DFT results

a single W adatom on Ta(110) with Zn in a quarter of its top layer was studied in transition-state theory on PBEsol with r2SCAN+rVV10's prefactor (remark: not checked against measurements; the added element's arrangement is assumed; the prefactor is assumed, and may be tenfold off), where its kex per path, adatom ↔ surface atom (T = 25 °C) equals 9.1e-05 s⁻¹, its kex per path, adatom ↔ surface atom (T = 100 °C) equals 0.20 s⁻¹, its kex per path, adatom ↔ surface atom (T = 250 °C) equals 1200 s⁻¹ and its kex per path, adatom ↔ surface atom (T = 400 °C) equals 160000 s⁻¹.
Within transition-state theory on PBEsol with r2SCAN+rVV10's prefactor, Zr_1 on Al(110) (remark: the same calculation in r2SCAN+rVV10 missed its lab check on barriers; the adatom is metastable, as it's lower once it enters or rearranges the surface; the prefactor is assumed, and may be tenfold off; only a scale, as the barrier is under 3 kT) is found to have a kex per path, adatom ↔ surface atom (T = 25 °C) of 2.2e+11 s⁻¹, a kex per path, adatom ↔ surface atom (T = 100 °C) of 3.9e+11 s⁻¹, a kex per path, adatom ↔ surface atom (T = 250 °C) of 7.2e+11 s⁻¹ and a kex per path, adatom ↔ surface atom (T = 400 °C) of 1e+12 s⁻¹.
Within transition-state theory on PBEsol with r2SCAN+rVV10's prefactor, a single Al atom adsorbed on Cu(110) at a biaxial strain of −3% (remark: not checked against measurements; the adatom is metastable, as it's lower once it enters or rearranges the surface; the prefactor is assumed, and may be tenfold off; only a scale, as the barrier is under 3 kT) is found to have a kex per path, adatom ↔ surface atom (T = 400 °C) of 5.7e+11 s⁻¹.